{"formula": "an SnS-type monolayer of SnSiSSe (Si and Se above, Sn and S below)", "case": "in a form with no polar shift, on the polar form's lattice", "xc": "DFT (PBEsol)", "remark": "not checked against measurements", "E_tot w.r.t. the polar form [meV per 4-atom cell]": 73.21}
{"formula": "MoF₆ on an isolated monolayer of WS₂", "case": "coverage 0.72 per nm², intact", "xc": "r²SCAN+rVV10", "remark": "the gap nearly closes, so it's sensitive to the cell and method", "shortest nonbonded distance from F of the adsorbed species to S of the substrate surface [Å]": 3.23, "largest adsorption-induced change in Mo-F bond length [Å]": 0.009}
{"formula": "O diffusion along the coincidence interface of Rh(111) with O-terminated α-quartz SiO2(0001)", "case": "matched at 13:4 surface cells, rotated by 13.9°, SiO2 strained by -1.5% and -1.5%", "xc": "RPBE", "remark": "the same calculation in r2SCAN missed its lab check; an idealized interface; some host atoms leave their sites in the lowest form", "energy penalty for interstitial occupancy by O relative to its most stable state there [eV]": 0.05}
{"formula": "metathesis reaction MoH(O)₂F + SiH₄ → MoH₂(O)₂ + SiH₃F in the gas phase", "xc": "r²SCAN-D4//ωB97X-D3(BJ)", "remark": "not checked against measurements", "enthalpic barrier at 298 K from infinitely separated reactants along the singlet reaction path [kJ/mol]": 60.1}
{"formula": "non-crystalline Ga₂O₃", "case": "O atom (bonded to 3 Ga; 2.85 Å from the defect) at an O vacancy (charge 0; the missing O was bonded to 3 Ga; nearest metals Ga at 1.5 Å, Ga at 1.6 Å, Ga at 2.1 Å, Ga at 3.2 Å and Ga at 3.4 Å)", "xc": "r2SCAN meta-GGA", "remark": "not checked against measurements; a learned potential made the glass; with the core hole its sign may differ", "initial-state O 1s binding energy relative to the average for oxygen in the defect-free film [eV]": -0.17, "ΔE_B(O 1s, initial state) with respect to the same site in the defect-free cell [eV]": -0.20}
{"formula": "hydrogenated amorphous silicon carbide (SiC:H) with 42% H (modelled as Si40C44H60)", "case": "reaction Si-Si + HBr → Si-Br + H-Si of one molecule with one Si-Si bond, lowest found in a search over such bonds", "xc": "r²SCAN on r²SCAN+rVV10 geometries", "remark": "the same calculation in r2SCAN+rVV10 missed its lab check on reaction energies; the glass is a bond-switching model", "reaction energy relative to the gas-phase molecule and the pristine glass (negative = exothermic) [eV]": -0.08}
{"formula": "O vacancy with 2 La in place of Hf and Zr beside it near the interface of orthorhombic Hf0.5Zr0.5O2(100) on amorphous Al2O3", "case": "0.0 Å into the amorphous Al2O3 from interface 1", "xc": "r2SCAN meta-GGA", "remark": "one site in one model; a lower structure may be missing; not checked against measurements", "passivation reaction energy (negative if exothermic) exchanging atoms with double hcp La, hcp Hf and hcp Zr (Fermi level at mid-gap of orthorhombic Hf0.5Zr0.5O2) [eV]": 2.11}
{"formula": "Si-O hydrolysis step in acidic wet etching of SiO₂ (modeled by the Si(OH)₃-OSiH₃ cluster) with aqueous H₃O⁺", "case": "4 further explicit waters, etchant at 1 mol/L, associative path", "xc": "ωB97M-V/C-PCM//B3LYP-D4", "remark": "this method missed its lab check; probably too high, as the hydronium must stay beside the bond", "Gibbs free energy of association of the separated reactants into the reactant complex at 25 °C [kJ/mol]": 28.4, "G_rel of the 1st intermediate (adduct, T = 25 °C, referenced to separated reactants) [kJ/mol]": 68.3, "Gibbs energy ΔG of the 2nd intermediate (addition complex) relative to the infinitely separated reactants at 25 °C [kJ/mol]": 81.6, "free-energy change from the separated reactants to the third transition state at 25 °C (breaking of the Si-O bond and transfer of 2 H) [kJ/mol]": 83.3, "product-complex free energy at 25 °C, referenced to the free reactants [kJ/mol]": 46.8}
{"formula": "alpha-quartz SiO2", "sg": "P3221", "case": "Ga on Si's site next to Sn on Si's site, in its lowest form at each charge", "xc": "HSE06 hybrid DFT", "remark": "the pair may not be bound; the supercell may bias an open shell's anisotropy; not checked against measurements", "thermodynamic transition level ε(0/-1) relative to the valence band maximum at a hydrostatic volumetric strain of -1.5% [eV]": 1.562, "thermodynamic transition level ε(0/-1) relative to the valence band maximum at a hydrostatic volumetric strain of +1.5% [eV]": 1.533, "(0/-1) charge transition level above the VBM at -2% biaxial strain in the (001) plane [eV]": 1.601, "(0/-1) charge transition level above the VBM at +2% biaxial strain in the (001) plane [eV]": 1.488, "defect level E(0/-1) − E_v in the most stable orientation, uniaxially stressed along [100] to -1% strain [eV]": 1.550, "defect level E(0/-1) − E_v in the most stable orientation, uniaxially stressed along [100] to +1% strain [eV]": 1.516}
{"formula": "N vacancy plus H close to the interface between Al₂O₃ and the (0001) face of Al₀.₂₅Ga₀.₇₅N", "case": "1.5 Å into the Al0.25Ga0.75N from interface 1, the Ga face, (0001), of Al0.25Ga0.75N against Al2O3", "xc": "HISS", "remark": "one site in one model; includes a wider rearrangement of the stack; not checked against measurements", "energy required to remove the H atom to a free neutral atom at fixed defect charge 0 [eV]": 2.80}
{"formula": "amorphous In-Ga mixed oxide with a molar In-to-Ga ratio of 1:5", "case": "Ga atom (bonded to 4 O; to 5 O without the defect; 2.44 Å from the defect) at an O vacancy (charge +2; the missing O was bonded to 1 In and 2 Ga; nearest metals Ga at 2.2 Å, Ga at 2.4 Å, Ga at 2.8 Å, Ga at 2.8 Å and In at 2.9 Å)", "xc": "r2SCAN meta-GGA", "remark": "such values missed their lab check; a learned potential made the glass", "NQCC C_Q for Ga-71 [MHz]": -15.7, "quadrupole asymmetry parameter η": 0.72}
{"formula": "α-aluminum(III) oxide", "sg": "R3̄c", "case": "defect pair of a C substitutional on O and a Zr substitutional on Al (C_O–Zr_Al), charge +1, C1 symmetry", "xc": "r2SCAN meta-GGA", "bond length r(C–O) at the defect centre (80-site cell, one-point Brillouin-zone sampling) [Å]": 1.720, "total magnetic moment (spin contribution) [Bohr magnetons]": 0}
{"formula": "scandium(III) nitride (ScN)", "sg": "Fm3̄m", "case": "in tension along [100], other stresses relaxed", "xc": "HSE06 on r²SCAN geometries", "remark": "past the first instability in r2SCAN; on a coarse k-mesh that may miss the band edges", "bandgap at the r2SCAN peak stress [eV]": 1.20}
{"formula": "Co", "sg": "Fm-3m", "case": "interstitial C, 108-site supercell", "xc": "r2SCAN meta-GGA", "remark": "not checked against measurements; r2SCAN overstates cobalt's moment", "energy by which it is favoured over off-centre substitutional C on the Co site (bulk reservoir for any replaced atom) [eV]": 1.35}
{"formula": "metathesis reaction SiF₄ + GeH₄ → SiHF₃ + GeH₃F in the gas phase", "xc": "transition-state theory with Eckart tunneling on ωB97M-V//ωB97X-D3(BJ)", "remark": "not checked against measurements", "log10 of the per-collision reaction probability at 100 °C in the high-pressure limit": -29.7, "log10 of the per-collision reaction probability at 200 °C in the high-pressure limit": -24.1, "log10 of the per-collision reaction probability at 300 °C in the high-pressure limit": -20.3, "log10 of the per-collision reaction probability at 400 °C in the high-pressure limit": -17.7}
{"formula": "decomposition of surface-bound MoO₂Cl₂ to surface-bound MoO₂Cl and Cl on Mo(321) with 16.2 coadsorbed B atoms per nm²", "case": "1.11 nm² cell", "xc": "harmonic transition-state theory on r²SCAN+rVV10//rev-vdW-DF2", "remark": "the same calculation in rev-vdW-DF2 missed its lab check on clean surfaces' barriers; the barrier may be far too high, as the path may not begin at the reactant's lowest pose; the search may have missed a lower arrangement of the layer; may be too fast, as any rise to the separated fragments isn't counted", "log10 of the probability of reaction per surface impingement from the gas at 300 °C": 0.0}
{"formula": "glassy Nb₂O₅", "case": "reaction Nb-O + HCl → Nb-Cl + H-O of one molecule with one Nb-O bond, at one 1.79 Å bond picked for a low transition state, with the attacked Nb bonded to 6 O, and the leaving O to 2 Nb at an angle of 144° to the bond", "xc": "r²SCAN+rVV10", "remark": "a learned potential made the glass; other bonds change too; the molecule falls apart with no barrier; the attacked bond doesn't fully break", "ZPE correction to the reaction energy (from the gas-phase molecule and pristine glass) [eV]": 0.15}
{"formula": "amorphous ZrO2 on amorphous Al2O3", "case": "Zr atom (bonded to 7 O at 2.03 to 2.60 Å; 2.4 Å from the defect's centre; 3.9 Å into the amorphous ZrO2 from the interface) at an O vacancy (charge 0; 4.1 Å into the amorphous ZrO2 from the interface) in a stack", "xc": "r²SCAN ΔSCF on HSE06 geometries", "remark": "atoms' shifts narrowly missed their lab check; one small model of the interface; includes a wider rearrangement of the stack", "Zr 3d core-level shift (CLS) referenced to the same atom in the defect-free cell [eV]": -1.38}
{"formula": "antiferrodistortive strontium titanium trioxide", "case": "Hg substitutional on Ti (Hg_Ti), charge -1, spin 1/2, about C1 symmetry, nucleus: Sr with 11 O at 2.54 to 2.91 Å, 3.41 Å from the atom with the most spin, mean of 2 alike", "xc": "PBEsol on HSE06 geometries", "remark": "this charge is never the stable one; some of the distortion may be the host's own", "nuclear quadrupole coupling constant of ⁸⁷Sr [MHz]": -13.9, "∫(ρ↑ − ρ↓) dV over the atom's Voronoi cell [electrons]": -0.001}
{"formula": "excess Ir atom in non-crystalline Sc₂O₃", "case": "charge 0, mean over cells", "xc": "r²SCAN+rVV10 on r²SCAN geometries", "remark": "not checked against measurements; a learned potential made the glass", "ΔE‡ for 10 Å migration from the lowest-energy site [eV]": 2.13}
{"formula": "amorphous In-Ga mixed oxide with a molar In-to-Ga ratio of 1:2", "case": "Ga atom (neighbours O at 1.81, 1.85 and 1.90 Å; H at 1.58 Å; nearest metal In at 2.95 Å; 1.58 Å from the defect) at an O vacancy holding one H (charge 0; as H on metal; the missing O was bonded to 1 In and 3 Ga; nearest metals Ga at 1.4 Å, Ga at 2.2 Å, In at 2.3 Å, Ga at 2.7 Å and Ga at 3.3 Å)", "xc": "LAK on r²SCAN geometries", "remark": "a learned potential made the glass; it may ionize in a larger cell; this form is never the stable one in HSE06", "s-like net spin within the atom's PAW radius [electrons]": 0.047, "spin-up minus spin-down p occupancy of the atom's PAW sphere [electrons]": 0.047, "d-orbital spin population in the atom's PAW sphere [electrons]": 0.000}
{"formula": "unsaturated As bond with As, Ga and In back-bonds, one each, near the interface of Al₂O₃ on As-terminated In₀.₅Ga₀.₅As(001)", "case": "1.4 Å into the In0.5Ga0.5As from interface 2, the lower As-terminated (001) face of In0.5Ga0.5As against Al2O3, total charge 0, reaction: As-H + HCl → As-Cl + H2", "xc": "HSE06 hybrid DFT", "remark": "one path at one site in one model; not checked against measurements", "total-energy change from separated reactants to separated products [eV]": 0.42}
{"formula": "adsorbate-free MgO(100)", "case": "one impact of a neutral 50 eV Ar atom, incident along the normal, on a line that passes 1.09 Å from O at the top and 1.11 Å from Mg at the top, slab at 0 K, depths below the host's highest atom, negative above it", "xc": "r²SCAN molecular dynamics", "remark": "the total energy wasn't well conserved; one trajectory, not a mean", "kinetic energy (KE) of the bombarding particle after 23.1 fs [eV]": 18.41, "kinetic energy (KE) of the bombarding particle after 32.2 fs [eV]": 8.10, "kinetic energy (KE) of the bombarding particle after 125.9 fs [eV]": 1.44, "kinetic energy (KE) of the bombarding particle after 169.5 fs [eV]": 6.48, "kinetic energy (KE) of the bombarding particle after 202.3 fs [eV]": 7.77, "kinetic energy (KE) of the bombarding particle after 234.2 fs [eV]": 7.74}
{"formula": "S_O substitutional defect near the interface of amorphous HfO₂ on 1L MoS₂", "case": "1.2 Å into the amorphous HfO2 from interface 1, at a site bonded to 3 Hf", "xc": "TASK", "remark": "one site in one model; a metastable level in HSE06; the glass itself may hold the carrier; includes a wider rearrangement of the stack; the same calculation in HSE06 missed its lab check", "(+2/0) charge transition level above the VBM of monolayer MoS₂ [eV]": 0.66, "(+1/0) charge transition level above the VBM of monolayer MoS₂ [eV]": 0.51}